Task: estimate the r²SCAN result for a Li dopant on a Zn site neighboring a Hf dopant on an In site in indium gallium zinc oxide (InGaZnO4) in P2/m (ordered Ga/Zn rows, defect charge 0, site: In, nearest neighbors: 6 × O at 2.17–2.23 Å).
Answer: Bader atomic charge at a single O site (distance to defect centre: 1.2 Å) -1.30 e, Bader atomic charge at a single O site (distance to defect centre: 1.4 Å) -1.33 e, average Bader charge of 2 O atoms 2.7 Å from the defect center -1.31 e, Bader atomic charge at a single Zn site (distance to defect centre: 2.8 Å) 1.33 e, Bader atomic charge at a single Ga site (distance to defect centre: 2.9 Å) 1.93 e and average Bader charge of 3 O atoms 3.0 Å from the defect center -1.32 e

Q: What does r2SCAN on r2SCAN+rVV10 geometries give for a surface O atom (bonded to 2 Al, and to Zr of the adsorbate; level with the adsorbate-free surface's top heavy atom; one of 2 alike) beside the adsorbed product of the step O-H* + O-Zr(NMe2)3* → (O)2Zr(NMe2)2* + HNMe2 (earlier: Zr(NMe2)4 binds at O-H and loses NMe2 as HNMe2) on hydroxylated α-Al2O3(0001), with 15.3 bridging OH per nm² (coverage 0.73 per nm²) (remark: the product may have lower forms)?
A: The ground-state q_Bader(O) is -1.45 e, the atoms-in-molecules (AIM) charge on O with the core vacancy present and its charge counted is -0.86 e and the full span of initial-state O 1s XPS shifts within the set of like atoms (highest − lowest) is 0.19 eV.

Q: What does r²SCAN give for a C dopant on a Si site neighboring an As dopant on a Si site in alpha-quartz silicon(IV) oxide (defect charge of +1)?
A: The Bader atomic charge at a single O site (distance to defect centre: 0.9 Å) is -1.08 e, the Bader atomic charge at a single O site (distance to defect centre: 2.1 Å) is -1.36 e, the average Bader charge of 2 O atoms 2.4 Å from the defect center is -1.38 e, the Bader atomic charge at a single O site (distance to defect centre: 2.5 Å) is -1.36 e, the Bader atomic charge at a single O site (distance to defect centre: 3.0 Å) is -1.36 e and the Bader atomic charge at a single Si site (distance to defect centre: 3.2 Å) is 3.23 e.

Q: What does r2SCAN on r2SCAN+rVV10 geometries give for a surface O atom (bonded to 3 Hf, and to Si of the adsorbate; 1.3 Å below the adsorbate-free surface's top heavy atom) beside the adsorbed product of the step O-H* + Si(OEt)4 → O-Si(OEt)3* + EtOH on hydroxylated (-111) face of monoclinic-phase HfO2 bearing 2.3 terminal and 2.3 bridging OH groups per square nanometer (adsorption density 0.76 nm⁻²) (remark: the product may have lower forms)?
A: The ground-state q_Bader(O) is -1.44 e and the atoms-in-molecules (AIM) charge on O with the core vacancy present and its charge counted is -0.87 e.

Task: estimate the r²SCAN result for O substituting for N at the I2 intrinsic stacking fault on (0001) in aluminium nitride (AlN) in P63mc (defect charge of +1).
Answer: net atomic charge of O from Bader analysis, site nearest the fault plane -1.79 e, dNN(O), site closest to fault plane 1.956 angstrom, net atomic charge of O from Bader analysis, far from the fault -1.80 e and dNN(O) far from the fault 1.957 angstrom

Task: estimate the r²SCAN result for a H interstitial defect neighboring a Hf vacancy defect in hafnon (hafnium(IV) silicate) (charge -3, atom: O with 1 Si at 1.59 Å and 1 Hf at 2.06 Å, 2.2 Å from the defect).
Answer: O Bader charge q (ground state) -1.45 e and Bader charge difference Δq of O (defective minus pristine crystal) 0.03 e

Q: What does r²SCAN give for a F interstitial defect neighboring a Si dopant on a Zr site in m-zirconium(IV) oxide (defect charge of -1)?
A: The average Bader charge of 3 O atoms 2.0 Å from the defect center is -1.51 e, the Bader atomic charge at a single O site (distance to defect centre: 2.6 Å) is -1.29 e, the average Bader charge of 3 O atoms 2.7 Å from the defect center is -1.27 e, the average Bader charge of 2 Zr atoms 3.4 Å from the defect center is 2.65 e, the Bader atomic charge at a single Zr site (distance to defect centre: 3.5 Å) is 2.67 e and the Bader atomic charge at a single Zr site (distance to defect centre: 3.6 Å) is 2.67 e.

Q: What does r²SCAN give for an Al dopant on a Hf site in hafnium zirconate (HfZrO4) in Pc (polar orthorhombic phase, Hf and Zr in alternate (001) planes, charge -1, atom: O with 1 Hf at 2.01 Å and 2 Zr at 2.02 to 2.13 Å, 2.8 Å from the defect)?
A: The O Bader charge q (ground state) is -1.28 e and the Bader charge difference Δq of O (defective minus pristine crystal) is 0.06 e.